Computed values

Within vdW-DF2, Cl2/Co(0001), clean surface (coverage 1.19 per nm², reacted: split into 2 × Cl (on Co), 1 Cl-Cl bond opened) is found to have a shortest Cl(adsorbate)-Co(surface) bond length of 2.43 Å. Within rev-vdW-DF2, SiCl3N(CH3)2 on Co/Si-terminated CoSi(100) (remark: an adsorbed state has a lower form, perhaps behind a barrier) is found to have a shortest adsorbate-to-substrate Cl–Co bond distance of 2.40 Å, an adsorbate C–N bond length of 1.47 Å, an adsorbate N–Si bond length of 1.71 Å and a longest intra-adsorbate Si-Cl bond length of 2.08 Å.